Calculated properties

We ran r²SCAN+rVV10 on YMo2SbO9 (C2/c) and found that its electrons' distance to the next band at their edge is 0.24 eV, its holes' least distance to the next band, among the states near their edge is 0.00 eV, its hole mass in the lightest direction is 8.04 mₑ, its hole mass in the heaviest direction is 35.32 mₑ, its distance from the holes' edge to the other spin's is 0.00 eV and its holes' distance to the next band at their edge is 0.05 eV.
We ran r2SCAN on Ti₃TaN (Pm) and found that its formation energy is -0.80 eV/atom.
We ran r2SCAN on TlPb (P4/mmm) and found that its magnetic moment is 0.00 μB/atom.
We ran G0W0 from r²SCAN, with spin-orbit coupling where it matters, at 300 K on Na₂ZnPtO₄ (P2/m) and found that its density-of-states mass of the electrons by G0W0 is 0.63 mₑ.
We ran r²SCAN+rVV10 on TaNi₅ (Cmmm) and found that its volume is 11.4 Å³/atom.
We ran r²SCAN+rVV10 on wurtzite lanthanum nitride (P6₃mc) and found that its lattice thermal conductivity along a at 300 K by the Boltzmann equation in r2SCAN is 22.82 W/(m K), its lattice thermal conductivity along b at 300 K by the Boltzmann equation in r2SCAN is 22.82 W/(m K), its lattice thermal conductivity along c at 300 K by the Boltzmann equation in r2SCAN is 33.22 W/(m K), its free path beyond which half of the heat is carried at 300 K by the Boltzmann equation in r2SCAN is 58.2 nm, its mean lattice thermal conductivity with one isotope of each element at 300 K by the Boltzmann equation in r2SCAN is 26.29 W/(m K) and its share of the heat-carrying phonons' scattering that is by four-phonon collisions at 300 K by the Boltzmann equation in r2SCAN is 4.7 %.
When the (10-1) surface of NaTl3Te2 (C2/m) is calculated with r²SCAN+rVV10, the ionization potential is 4.01 eV.
We ran r²SCAN+U on Fe₁₀O₁₁ (P1̄) and found that its density is 5.57 g/cm³ and its energy above competing phases is 41 meV/atom.
We ran r²SCAN+rVV10 on Y₅AuSe₄ (I4/m) and found that its free path beyond which half of the heat is carried at 300 K by the Boltzmann equation in r2SCAN is 37.1 nm and its share of the heat-carrying phonons' scattering that is by four-phonon collisions in r2SCAN with dispersion forces at 300 K is 11.2 %.
When an In₂Bi(101̄1) slab (P6₃/mmc) is calculated with r²SCAN+rVV10 (remark: perhaps lowered by a distortion), the surface energy is 0.49 J/m2.
We ran HSE06 on Si₂BP (I4̄2d) and found that its calculated least direct gap is 0.94 eV, its density is 2.69 g/cm³ and its energy above competing phases is 48 meV/atom.
When SrIr₂O₆ (P3̄1m) is calculated with r2SCAN, the calculated band gap is 0.32 eV.
When Ce₂SeF₄ (R3̄m) is calculated with r²SCAN+D4 (remark: the magnetic order is undecided), the magnetic moment is 0.00 μB/atom.
We ran PBEsol on La₄In₂O (I4/mmm) and found that its density is 6.61 g/cm³, its energy above competing phases is 130 meV/atom and its states at Fermi level is 0.81 per eV per atom.
We ran Boltzmann equation in r²SCAN on monoclinic dysprosium oxide (C2/m) and found that its share of the lattice thermal conductivity that is tunnelling between modes at 300 K by the Boltzmann equation in r2SCAN is 12.00 %, its ratio of the best direction's lattice thermal conductivity to the worst's at 300 K by the Boltzmann equation in r2SCAN is 1.33, its lattice thermal conductivity in its worst direction at 300 K by the Boltzmann equation in r2SCAN is 3.43 W/(m K), its mean width of the phonons, as a share of their frequency, in r2SCAN at 300 K is 3.9 % and its mean lattice thermal conductivity at 300 K by the Boltzmann equation in r2SCAN is 3.90 W/(m K).
When Sr₄V₄O₁₁ (Cmmm) is calculated with r2SCAN, the bulk modulus is 155 GPa.
When a Sc₂SiTe(101) slab (I4₁/amd) is calculated with r2SCAN, the work function is 4.12 eV.
When YHS (P6̄m2) is calculated with Slack's formula on r²SCAN's elastic constants, the lattice thermal conductivity at 300 K by Slack's formula is 51.0 W/(m K).
When La2TiO5 (Pnma) is calculated with r2SCAN, the electronic permittivity by r2SCAN is 4.24.
We ran r2SCAN on Ca₃Ag₃SiP₂ (P6̄2m) and found that its volume is 20.0 Å³/atom.
We ran Kwant, on bands from HSE06 with spin-orbit coupling on Mg₂VN₃ (Cmc2₁) (remark: or less, for an indirect gap, without phonons) and found that its tunnelling current at a reverse bias of 0.3 V is -6 log₁₀ of A/cm².
We ran perturbation theory (r²SCAN) on MgZn₃S₄ (P4̄3m) and found that its electronic permittivity, as AMSET was given it is 5.0.
When TmLu₂Fe₉ (R3̄m) is calculated with r²SCAN, from the optical spectrum, the plasma energy of the free electrons is 2.99 eV.
We ran Meep, on r²SCAN on Hf₃MnPt₁₂ (P4/mmm) and found that its wire-grid extinction ratio at 365 nm is 37.1 dB and its wire-grid transmittance at 365 nm is 66 %.